Computed values

Compound  Space group  Theory  vL (polycrystal) [km/s]  Polycrystalline transverse sound velocity [km/s]  Debye temperature θD calculated from elastic constants [K]  experimental value
Cs2Zn10P3Br13  Cm, No. 8  r2SCAN+rVV10, from the elastic constants  2.98  1.64  177  -
ZnIn2SnN4  I-42m, No. 121  r2SCAN, from the elastic constants  5.79  3.00  403  -
SrZn2P2  P-3m1, No. 164  r2SCAN, from the elastic constants  5.40  3.22  385  -
AlHfF7  P21, No. 4  r2SCAN, from the elastic constants  5.89  3.65  517  -
La2O2Te  I4/mmm, No. 139  r2SCAN, from the elastic constants  4.31  2.35  271  -
CaCl2-type PtO2  -  r2SCAN, from the elastic constants  5.61  2.91  429  -
Cu2SiS3  Imm2, No. 44  r2SCAN, from the elastic constants  5.92  3.10  394  -
Li2GeS3  Cmc21, No. 36  r2SCAN, from the elastic constants  4.92  2.59  313  -
Si3P2  C2/m, No. 12  r2SCAN, from the elastic constants  5.70  3.34  341  -
LaPtCd  P-62m, No. 189  r2SCAN, from the elastic constants  3.49  1.65  192  -
YBiCu2S4  P3m1, No. 156  PBEsol, from the elastic constants  4.69  2.38  289  -
Li2B2Se5  Cmme, No. 67  r2SCAN, from the elastic constants  2.70  1.23  139  -
rutile-type ZrO2  -  r2SCAN, from the elastic constants  8.07  4.32  598  ZrO2 (phase not stated): longitudinal speed of sound 7020 m/s (ceramic, sample density 5.70 g/cm3), transverse speed of sound 3660 m/s (ceramic, sample density 5.70 g/cm3)
Mg2RhB6  Cmmm, No. 65  r2SCAN, from the elastic constants  9.32  5.64  871  -
CuPaCl6  R-3, No. 148  r2SCAN, from the elastic constants  2.74  1.56  171  -
CuNi3O4  Pm-3m, No. 221  r2SCAN, from the elastic constants  6.90  3.53  564  -